1. glassy Al2O3–HfO2 (90.5 mol% Al2O3, 9.5 mol% HfO2): r2SCAN+rVV10 (remark: a learned potential made the glass) mass density ρm 3.628 g/cm3, Young's modulus 171 GPa, mean cationic coordination number ⟨CN⟩ 4.72, mean bond distance 1.831 Å, formation energy per atom (E_form) -3.25 eV per atom